Calculated properties

We ran r²SCAN with HSE06 band edges + a polaron self-interaction correction on an interstitial phosphorus atom (P_{i}) in rhombohedral barium titanate (remark: a lower state may be missing; the host's gap is unsure) and found that its (3+/2+) triple donor level above the valence band is 3.50 eV and its (3+/2+) triple donor level below the conduction band is 0.46 eV. When the etch step *YF3 + HF(g) → *YF3-F + H (on 1 O), where F is shared with Y (HF splitting its H-F bond) on fluorinated bixbyite Y2O3(111) at 9.3 F/nm² (1.94 nm² cell) is calculated with RPBE//r²SCAN+rVV10 (remark: not checked against measurements; the surface has many forms, and lower ones may exist), the energy of adsorption before reaction (negative = favourable) is -0.39 eV and the product energy minus the sum of the isolated reactant energies is 0.68 eV. When an O atom (bonded to 3 In and 1 Zn at 2.10 to 2.12 Å) in a-In-Zn-O (cation ratio In:Zn = 5:1) (defect-free, quenched sample 5) is calculated with HSE06 on r²SCAN geometries (remark: such values missed their lab check; a learned potential made the glass), the C_Q(¹⁷O) is -2.10 MHz. When the reactant complex of the gas-phase oxidative addition Rh(EtCp)(CO) + H2O → RhH(EtCp)(OH)(CO) (singlet) is calculated with ωB97X-D3(BJ), the O-H internuclear distance for the bond broken in going from reactants to products is 0.97 angstrom, the bond order (Mayer) of the O–H bond broken on going from reactants to products is 0.97, the Rh-O bond distance (bond that forms during the reaction) is 2.23 angstrom, the rhodium-oxygen bond order from Mayer analysis for the bond that the reaction forms is 0.29, the Rh-H bond distance (bond that forms during the reaction) is 2.68 angstrom and the rhodium-hydrogen bond order from Mayer analysis for the bond that the reaction forms is 0.00. We ran r²SCAN+rVV10 on the reaction Ge2H6(g) → Ge2H5* + H* (dissociative adsorption; Ge2H5 goes to the Ge atom and H to the Sn atom) at the two atoms of one dimer (bare Ge and bare Sn) on otherwise hydrogen-terminated Ge(001) 2x1 surface (2.56 nm² cell) and found that its ZPE correction to the activation barrier, relative to the adsorbed state is -0.08 eV, its change in the transition-state energy on including ZPE, versus separated reactants is -0.07 eV, its zero-point correction to E_ads before reaction is 0.01 eV and its zero-point energy correction to the reaction energy from the separated reactants to the product is 0.00 eV. When the recoil ejection of HfF from the surface of m-HfO2(-111) (bare, then O exchanged for 2 F, 1.5/nm²) (kick along the outward normal to the group HfF as a whole with ligands that it shared with its neighbours, which has 6 Hf-O and 1 F-Hf bonds to the surface and whose Hf lies 1.93 Å below the highest atom, 1.31 nm² cell at 0 K, one trajectory after a recoil of 25.41 eV, the departing fragment being the kicked atoms with any ligands that hung on them, less any that have broken away) is calculated with r²SCAN molecular dynamics, the fragment rise at 90.25 fs is 3.52 angstrom, the fragment rise at 108.13 fs is 4.01 angstrom, the fragment rise at 130.89 fs is 4.52 angstrom, the fragment rise at 155.18 fs is 5.04 angstrom, the fragment rise at 177.11 fs is 5.51 angstrom and the fragment rise at 205.31 fs is 6.04 angstrom. We ran r2SCAN on Ru diffusion along the Σ3 (112)[1-10] symmetric tilt grain boundary in bcc Mo (remark: this method missed its lab check) and found that its solute segregation energy from the preferred site in bulk molybdenum (negative for binding) is -0.43 eV. When amorphous indium gallium oxide (In:Ga = 1:1 in atomic ratio) with interstitial hydrogen (180-atom sample no. 2) is calculated with HSE06 (relaxed in HSE06) + transition-state theory with r²SCAN prefactors (remark: a learned potential made the glass; the activation energy is too high, to judge by measurements), the log D (base 10, D in cm²/s) for the +1 charge state at 100 °C is -18.3. When thermal ALD of Ni2Si on Ni-terminated δ-Ni2Si(100) (axes b < a < c) from NiCp2, then SiH2Cl2 (doses: 10 Pa for 2 s then 100 Pa for 10 s, with 5 s purges) is calculated with a mean-field microkinetic model on RPBE//rev-vdW-DF2 (worse than guessing on published processes) (remark: this model missed its lab check; the model has no sink for the precursor's carbon, so any that stays limits growth; some by-products' volatility is assumed; no growth of Ni2Si; that may be false, as this functional puts deposition too far uphill), the net Si GPC at 300 °C is 0.0050 atoms/nm². When the reaction Si-O + HCl → Si-Cl + H-O of one molecule with one Si-O bond in non-crystalline Si4O5N2 (at one 1.64 Å bond picked for a low transition state and for a low product, with the attacked Si bonded to 3 O and 1 N, and the leaving O to 2 Si at an angle of 94° to the bond) is calculated with rev-vdW-DF2 on r²SCAN+rVV10 geometries (remark: the same calculation in r2SCAN+rVV10 missed its lab check on reaction energies; a learned potential made the glass), the reaction energy ΔE referenced to the isolated molecule and the bare glass, negative if favorable is -0.48 eV. When single Sc atom on Se-deficient freestanding monolayer 1T-HfSe2, with a closest pair of Se atoms removed from the top and bottom surfaces (at the transition state for passing through) is calculated with r²SCAN+rVV10 (remark: the spin state depends on the k-mesh), the local magnetic moment on the Sc atom from Hirshfeld partitioning is 0.39 μB and the total spin magnetic moment is 1 μB. We ran r²SCAN+rVV10//rev-vdW-DF2 on the dissociation step Rh(CH2CHCH2)(CO)2(ad) → Rh(CH2CHCH2)(CO)(ad) + CO(ad) on Al/Rh-terminated RhAl(110) precovered with 15.8 × 10¹⁴ Rh atoms/cm² (1.01 nm² cell) (remark: the same calculation in rev-vdW-DF2 missed its lab check on clean surfaces' barriers; it may split as it lands) and found that its barrier height from the adsorbed reactant to the transition state is 0.17 eV.